compound; symmetry; system; method; remark; N(E) within ~0.4 eV of E_F [states/eV per atom]
Ti₂GeSi₃; P2, no. 3; bismuth dopant on a germanium site (Bi_Ge) (site 1 of 2), substitution level 1/6; r²SCAN; -; 0.328
Cu2Sb; P4/nmm; Sn substituting for Sb, 25% Sn; PBE; -; 0.316
AlCu; P6₃/mmc, no. 194; manganese dopant on a copper site (Mn_Cu), substitution level 1/18; PBEsol; doubtful; 0.248
IrPt₂Pd₂Ni₃Si₄; Pm, no. 6; -; optB86b-vdW; -; 0.296
Nb₃TiN₄; P6̄m2, no. 187; carbon dopant on a nitrogen site (C_N) (next to 6 Nb), 6.25% C substitution; PBE; -; 0.420
Ti₂CN; R3̄m, no. 166; neutral hydrogen at an interstitial site (Hᵢ), cell size N_atoms = 28; LDA; -; 0.319
MoSiC₂; P3m1, no. 156; neutral vacant silicon site (Va_Si) (site 1 of 2), cell size N_atoms = 32; r²SCAN; -; 0.444
Ca₃Rh₄Sn₁₃; Pm3̄n, no. 223; lead dopant on a tin site (Pb_Sn) (12-fold site), substitution level 1/26; PBEsol; -; 0.408
TaSnS2; P63/mmc; neutral Ta interstitial, 32-atom cell; PBEsol; -; 0.277
Mo6IrPt; Pm-3; Pb substituting for Pt, 1 in 4; r²SCAN; doubtful: the average over energy may be far from the value at the Fermi level itself, and can even change the other way; 0.987
gamma-Nb4N3; I4/mmm; O substituting for N (site 1 of 2), 1 in 15; PBE; -; 0.401
PtSTe; P3̄m1, no. 164; -; r²SCAN+D3(BJ)-ATM; -; 0.393
HfZr2N3; I4/mmm; C substituting for N (next to 4 Hf and 2 Zr), 16.7% C; r²SCAN+rVV10; -; 0.278
PdNiGeSi; Pmm2, no. 25; tin dopant on a germanium site (Sn_Ge), 25% Sn substitution; PBE; -; 0.325
NbSi3C4; P3m1; neutral Si vacancy (site 1 of 3), 32-atom cell; rSCAN; -; 0.283
BaCdSnH₂; P3m1, no. 156; neutral vacant tin site (Va_Sn), cell size N_atoms = 40; PBEsol; -; 0.103